Computed values

- bare Ir(111), surface Ir atom (bonded to 9 Ir, and to Cl of the adsorbate; 0.1 Å above the adsorbate-free surface's top heavy atom; one of 3 alike) beside intact adsorbed SiHCl3, coverage 0.98 per nm²: RPBE ΔSCF on r2SCAN+rVV10 geometries (remark: its lab check passed, but had no case like this; partly dissociated, with a bond stretched by over 18%; at best metastable, as a reacted form is lower) core-level Ir 4f7/2 binding energy (from the Fermi level, calibrated to one measured line) 60.60 eV, core-level Ir 4f7/2 binding-energy shift (relative to the substrate's own line) -0.21 eV